At the binary-encounter-Bethe (BEB) theory on G0W0 levels//ωB97X-D3(BJ) level, gaseous Al(NH2) (name: amidoaluminium) (remark: not checked against measurements) shows a total electron-impact ionization cross section at 70 eV of 6.59 Å², a total electron-impact ionization cross section at 100 eV of 6.10 Å², a total electron-impact ionization cross section at 200 eV of 4.55 Å², a total electron-impact ionization cross section at 500 eV of 2.55 Å² and a total electron-impact ionization cross section at 1000 eV of 1.52 Å².